Computed values

1. CsCu3S2 (P-3m1), (0001) surface, ending in half a plane of Cs over S, from the bulk band edges: HSE06 electron affinity 0.81 eV